Compound; Space group; System; Functional; Remark; Result
CaSc2Zr3N6; P-1; neutral vacant zirconium site (site 1 of 2), supercell size: 36 atoms, reference: pure elements; HSE06; doubtful: it includes the strain energy of another functional's geometry; E_f 5.63 eV
(10-10)-oriented Mg2Tl surface; P-62m; film 21.1 angstroms in thickness; LDA; -; workfunction 3.99 eV
LiLa2FeO6; R-3; rhodium replacing iron, on 1 of 4 sublattice sites; PBEsol; not the ground state; "total magnetic moment per cell 11 μB; maximum local spin moment 2.199 μB"
HfZrTa2Se8; Cm; -; HSE06; -; near-Fermi-level density of states (DOS, window half-width ≈ 0.4 eV) 0.319 states/eV per atom
Ge8SSe3Te4; Pm; neutral vacant tellurium site (site 1 of 4), supercell size: 32 atoms, reference: pure elements; OFR2; doubtful: it includes the strain energy of another functional's geometry; E_f 1.88 eV
ZrNi2Si2; I4/mmm; -; vdW-DF-cx; doubtful: it includes the strain energy of another functional's geometry; formation energy -0.84 eV atom⁻¹
Sc4Mo4B3C3; P-1; -; OFR2; -; near-Fermi-level density of states (DOS, window half-width ≈ 0.4 eV) 0.486 states/eV per atom
Ir4Zn3Si; I4/mmm; Cu substituting for Zn (14-fold site), 1 in 12; SOGGA; doubtful: it includes the strain energy of another functional's geometry; substitution energy 0.90 eV
Mo2VReTe8; Pmm2; Br substituting for Te (next to 2 Mo and 1 Re), 12.5% Br; r²SCAN+rVV10; -; "near-Fermi-level density of states (DOS, window half-width ≈ 0.4 eV) 0.344 states/eV per atom; DOS spin polarization near EF -20.97 %; maximum local spin moment 1.230 μB"
LaCo4B; P6/mmm; strontium replacing lanthanum (20-fold site), on 1 of 6 sublattice sites; r²SCAN+rVV10; -; "near-Fermi-level density of states (DOS, window half-width ≈ 0.4 eV) 0.808 states/eV per atom; DOS spin polarization near EF -54.69 %; total magnetic moment per cell 25.54 μB; maximum local spin moment 1.957 μB"
Ni6InAl; P4/mmm; -; PBEsol; -; "near-Fermi-level density of states (DOS, window half-width ≈ 0.4 eV) 1.035 states/eV per atom; DOS spin polarization near EF -25.09 %; maximum local spin moment 0.316 μB"
PtAuAg10; Cm; -; r²SCAN; -; near-Fermi-level density of states (DOS, window half-width ≈ 0.4 eV) 0.271 states/eV per atom